Calculated properties

compound, case, method, remark, net Al deposition per ALD cycle at 100 °C [atoms/nm²], net Ni deposition per ALD cycle at 100 °C [atoms/nm²], net Al deposition per ALD cycle at 200 °C [atoms/nm²], net Ni deposition per ALD cycle at 200 °C [atoms/nm²], net Al deposition per ALD cycle at 300 °C [atoms/nm²], net Ni deposition per ALD cycle at 300 °C [atoms/nm²]
"thermal ALD of Ni2Al3 on Al-terminated Ni2Al3(10-11) from Ni(CH2CHCH2)Cp, then Al(CH3CH(CH2)CH3)3", "doses: 10 Pa for 2 s then 100 Pa for 10 s, with 5 s purges", a mean-field microkinetic model on r2SCAN+rVV10//rev-vdW-DF2 (worse than guessing on published processes), "this model missed its lab check; growth from the precursor alone may be false; the model has no sink for the precursor's carbon, so any that stays limits growth; no growth of Ni2Al3, with solid C favoured; that may be false, as this functional puts deposition too far uphill; the co-reactant alone keeps depositing its own metal", 0.00, 0.00, 0.00, 0.00, 0.00, 0.00